1. InGaZnO₄ (amorphous, quench rate = 3 K/ps), O atom (bonded to 2 In, 1 Ga and 1 Zn; 3.84 Å from the defect) at an O vacancy (charge +2; the missing O was bonded to 2 In and 2 Ga; nearest metals Ga at 2.0 Å, Ga at 2.3 Å, In at 2.5 Å, In at 2.5 Å and Ga at 3.0 Å): r2SCAN meta-GGA (remark: such values missed their lab check; a learned potential made the glass) quadrupole coupling C_Q of ¹⁷O 2.40 MHz, field-gradient asymmetry η 0.53